Computed values

## one O2 molecule on free-standing monolayer 1H-MoS2 with a vacancy of one Mo and three of its S neighbours (cut from the upper face), dissociatively chemisorbed
r2SCAN+rVV10 results
remark: the defect has reconstructed, with an atom moved to another site; one such state, which may not be the lowest
height of its centre of mass above the sheet's mid-plane: 0.06 Å
COM-to-defect-center distance projected onto the sheet plane: 0.95 angstrom
Bader charge of the molecule's atoms together: -1.96 e
closest O(molecule)···Mo(sheet) contact: 1.96 angstrom
closest O(molecule)···S(sheet) contact: 1.68 angstrom
O-O distance between the molecule's formerly bonded atoms: 3.747 Å